[MVS] monoclinic SnGe3Se2STe in Pm, monoclinic: electron effective mass = 0.69 m_0
[MGGAC] orthorhombic Au2CdSiSe2Te2 in Fmm2, orthorhombic: electron effective mass = 0.09 m_0
[DFT-r2SCAN] cubic ZrAuAl in F-43m, cubic: electron effective mass = 0.41 m_0
[DFT-r2SCAN] orthorhombic In3B2P3As2 in Imm2, orthorhombic (remark: doubtful: the gap is so narrow that the bands may be inverted): electron effective mass = 0.11 m_0
[DFT (LDA)] trigonal CdAgCl3 in P-31m, trigonal: electron effective mass = 0.29 m_0
[PBEsol+U] LiTiNO in Pmmn (remark: doubtful): electron effective mass = 0.87 m_0
[DFT-r2SCAN] PbHg2TeSSe in P21: electron effective mass = 0.34 m_0
[r2SCAN+D3(BJ)] monoclinic Cd4Br5Cl3 in Pm, monoclinic: electron effective mass = 0.32 m_0
[DFT-r2SCAN] LiTaO2 in P63/mmc (remark: doubtful): electron effective mass = 1.63 m_0
[DFT-r2SCAN] rhombohedral Cd5S4Te in R3m, rhombohedral (remark: doubtful: the gap is so narrow that the bands may be inverted): electron effective mass = 0.11 m_0
[r2SCAN-L] Rb2PbSe2O8 in R-3m: electron effective mass = 0.66 m_0
[GAM] monoclinic Pb3SnTe4 in C2/m, monoclinic (remark: doubtful): electron effective mass = 0.15 m_0